DFT results

Formula, Space group, Theory, Result
La2MgTe4, I-42d, r2SCAN+rVV10, EFG Vzz (Mg) 1.92 ×10²¹ V/m²; Mg quadrupolar asymmetry parameter ηQ 0.00; abs(CQ) for Mg 9.22 MHz; highest Mg NQR frequency 2.77 MHz; EFG Vzz (La) 8.18 ×10²¹ V/m²; La quadrupolar asymmetry parameter ηQ 0.58
Pt9SnY2, P4/mmm, DFT-r2SCAN, real permittivity ε′ at 633 nm 9.3; imaginary part of the dielectric function at 633 nm 31
CrPd9In2, P4/mmm, DFT-r2SCAN, ΔEf -0.37 eV/atom
C8H6S2, P21/c, r2SCAN+rVV10, effective mass of electrons along the crystallographic b axis 1.2 m_e; effective electron mass at 2° to the c direction 7.8 m_e; mn* at 2° to the bc-plane normal 27 m_e
FHgN, P21/c, r2SCAN+rVV10 shifted to the HSE06 gap, "n (λ = 589 nm, E nearly ⊥ bc) 1.74; index of refraction at 589 nm for light polarized 7° from the c-axis 2.09; n (E ∥ b, λ = 589 nm) 2.14"
paracostibite (cobalt antimony sulfide), -, DFT-r2SCAN, conduction-band effective mass 0.74 m_e
Pd8SnAs2, C2/m, DFT-r2SCAN, Pd 4d electron count per atom (filled states) 9.3; normalized first moment of the occupied Pd 4d projected density of states about EF -3.03 eV; Sn 5s electron count per atom (filled states) 1.4; normalized first moment of the occupied Sn 5s projected density of states about EF -8.17 eV; Sn 5p electron count per atom (filled states) 2.6; normalized first moment of the occupied Sn 5p projected density of states about EF -3.79 eV
Bi2Cl3FeO7Se2, P21/m, r2SCAN+U+rVV10, "max. atomic-sphere spin moment ms 3.97 μ_B; mean spin-splitting energy over the uppermost 1 eV of the occupied bands 0.034 eV; average spin splitting in the lowest 1 eV of unoccupied states 0.010 eV; altermagnetic stabilisation energy, min E_other − min EAM 0.0 meV per magnetic atom"